Calculated properties

crystal	symmetry	system	theory	remark	result
zinc-blende SiC	-	substitutional magnesium on the silicon site, charge -2	HSE06 hybrid DFT	-	Mg self-force constant (same in all directions) 14.9 eV/Å²
gas-phase ion-pair formation e⁻ + tBuNH2 → tBu⁺ + NH2⁻ + e⁻	-	parent molecule: tert-butylamine	B2GP-PLYP-D3(BJ)//ωB97X-D3(BJ)	not checked against measurements	thermodynamic threshold energy at 0 K 9.56 eV
amorphous oxide with a metal composition of In:Ga:Zn = 1:3:6	-	O atom (neighbours Ga at 1.85 Å (which has 4 O), Zn at 1.93 Å (4 O), Zn at 1.98 Å (4 O); H at 2.18 Å; 2.18 Å from the defect) at interstitial H (charge 0; as H on metal; nearest metals Zn at 1.8 Å, Zn at 1.8 Å, Ga at 2.9 Å, Ga at 2.9 Å and Zn at 3.2 Å)	HSE06 on r²SCAN geometries	a learned potential made the glass; the structure isn't a minimum in HSE06; this form is never the stable one in HSE06	local s spin magnetization inside the PAW sphere 0.007 electrons; p-orbital spin population in the atom's PAW sphere 0.189 electrons
amorphous Si3N4 with 4.3×10¹⁴ cm⁻² NH2 and 4.3×10¹⁴ cm⁻² NH	-	reaction N-H* + Mo(NtBu)2(NMe2)2 → N-Mo(NtBu)2(NMe2)* + HNMe2 (Mo(NtBu)2(NMe2)2 = bis(tert-butylimido)bis(dimethylamido)molybdenum) at a full inhibitor layer of acetic acid (bound by AcOH + NH2* → C2H3O2* + NH3; 4.3 per nm²), less one molecule per cell,, 1.16 nm² cell, gas at 10 Pa	transition-state theory on HSE06-D3(BJ)//r²SCAN+rVV10	not checked against measurements; an unconfirmed saddle; its edge-sharing tetrahedra may be unusually reactive; one patch of a glass that a learned potential made; the slab has a lower form; with estimated vibrations	Arrhenius Ea of the reaction from the adsorbed state at 250 °C 1.73 eV; log10 of the surface reaction rate constant relative to the adsorbed state, k in s⁻¹, T = 250 °C -7.4; common logarithm of the rate coefficient for the reverse process (per second) at 250 °C 10.0; log10 of the fraction of impinging molecules that react at 250 °C -18.3
Ti2N	P42/mnm	F migration by the interstitial mechanism	r²SCAN+rVV10 on rescaled r²SCAN geometries	not checked against measurements	classical energy barrier to three-dimensional migration (no ZPE) 2.28 eV; 3D diffusion barrier with r2SCAN zero-point correction 2.30 eV
complexation reaction [Zr(OH)4(H2O)2] + C3H4O4 → [Zr(C3H2O4)(OH)2(H2O)4] in water	-	ligand, in any protonation state: malonate	r²SCAN-D4/SMD//B3LYP-D4 with 12 explicit outer waters	not checked against measurements, and ωB97M-V/SMD's mean absolute error on binding constants is 1.8 log units	base-10 logarithm of the equilibrium constant at 25 °C 8.3
amorphous Si2N2O	-	one H2O molecule	rev-vdW-DF2 on r²SCAN+rVV10 geometries	not checked against measurements; a learned potential made the glass; for the intact gas, which may also react with the glass; in some cells the gas reacts beyond the saddle	median Ea for permeation (highest transition state on the easiest route through the glass vs. the free gas, n = 5 cells) 2.70 eV; median diffusion activation energy ED (5 cells, maximum along the most favourable pathway through the glass, measured from the most stable site) 3.30 eV
adlayer of atomic Ir on Ir(111)	-	1.03 nm² cell	rev-vdW-DF2	-	φ (coverage 1.0 nm⁻²) 5.27 eV; mean net charge per adsorbate from Bader analysis, coverage 1.0 per nm² -0.06 e; φ (coverage 15.5 nm⁻²) 5.73 eV; mean net charge per adsorbate from Bader analysis, coverage 15.5 per nm² -0.06 e